{"compound": "CsCl-type CaHg", "system": "(1 1 0) surface plane", "method": "r2SCAN+rVV10", "WF [eV]": 3.26}